Calculated properties

Crystal; Symmetry; System; Method; Result; expt.
CuAlGeSe₄; I4̄, No. 82; -; HSE06; volume 23.6 Å3/atom; -
Ag₈Bi₇VF₃₂; I4/mmm, No. 139; -; r2SCAN0; "mass per unit volume 7.07 g/cm3; E_hull (compound itself excluded from the hull) 32 meV per atom"; -
Co2Al; P-3m1; -; r2SCAN; K_0 176 GPa; -
InAsTe₃; P2₁/m, No. 11; -; optB86b-vdW; E_f -0.13 eV atom⁻¹; -
LaAg₂Bi₂; Cmcm, No. 63; compare: mixture; LDA; "V_0 (LDA) 24.39 Å3/atom; LDA formation energy -0.481 eV atom⁻¹"; -
In₂Te(101̄0); P3̄m1, No. 164; -; r2SCAN; E_vac − E_F 3.81 eV; -
Y₃CdO; Pm3̄m, No. 221; -; r2SCAN+rVV10; volume 21.6 Å3/atom; -
K₂AuAsS₄; P2₁/m, No. 11; -; r2SCAN+rVV10; K_0 21 GPa; -
Rb₁₆K₇MgRh₈Cl₄₈; Cm, No. 8; -; HSEsol; "mass per unit volume 2.78 g/cm3; E_hull (compound itself excluded from the hull) 18 meV per atom"; -
Ca12Al14O33; I-4; start: r²SCAN; G0W0 from r2SCAN; "minimum direct G0W0 band gap (r2SCAN starting point) 4.02 eV; lowest direct bandgap relative to the fundamental bandgap (one-shot GW from r2SCAN) 0.00 eV"; Ca12Al14O33 (I-43d): band gap = 7.0 eV (stoichiometric insulating C12A7, approximate)
PrFe₂GeC; Cmcm, No. 63; -; r2SCAN; "elastic shear modulus 69 GPa; modulus of elasticity in tension 172 GPa"; -
PbY2Te4; P2/m; -; HSE06; calculated E_gap 1.73 eV; -